Computed values

Crystal & Symmetry & Method & Remark & Result \\
\hline
Ir$_{5}$VScP$_{2}$ & P4/mmm & PBEsol & the magnetic order is undecided & largest atomic moment 0.30 μB; magnetisation 0.02 T; size of the spin polarisation at Fermi level 26 %; lead of parallel spins over the best other order 0.0 meV per magnetic atom \\
Rh$_{6}$YAs$_{4}$ & P$\bar{6}$m2 & r2SCAN & - & calculated band gap 0.00 eV \\